{"formula": "MoZrTiS6", "case": "freestanding sheet", "xc": "LDA", "net magnetic moment [μB/atom]": 0.07}
{"formula": "Sr3RuFeO6", "sg": "R-3c, #167", "xc": "PBE+U", "net magnetic moment [μB/atom]": 0.55}
{"formula": "TaFeGe", "sg": "P-62m, #189", "case": "at the lattice parameters of CrFeGe", "xc": "PBEsol", "net magnetic moment [μB/atom]": 0.38}
{"formula": "CdMnTi2O6", "sg": "R3, #146", "case": "under biaxial strain of -0.75% in the (0001) plane", "xc": "LDA+U", "net magnetic moment [μB/atom]": 0.50}